Computed values

S4SeTe3Ti4 [P3m1, No. 156] was studied in PBE+D3(BJ), where its density equals 5.093 g/cm3, its nearest-neighbor distance averaged over all atoms equals 2.501 Å, its cell length a equals 6.959 Å, its c equals 6.074 Å, its mean bond length at the Se site for 3-fold coordination equals 2.562 Å and its mean bond length at the Te site for 3-fold coordination equals 2.779 Å.